Computed values

bare NiSi(010), in the setting Pnma, whose b is the shortest axis, Cl atom (in Cl2HSi; bonded to Si) of reacted SiHCl3 (split into Cl2HSi (on Ni and Si) and Cl (on Si)), coverage 0.89 per nm² / r2SCAN+rVV10 (remark: the thin slab distorts; the surface is metastable, as it has a lower form; other products may be lower) / bond length Cl-Si 2.06 Å / height above the adsorbate-free surface's top heavy atom 3.0 Å
3R-molybdenum disulfide, Cr-on-Mo substitution / r2SCAN+rVV10 with HSE06 band edges (remark: this method missed its lab check) / highest stable charge 0.00 e / lowest stable charge -1 e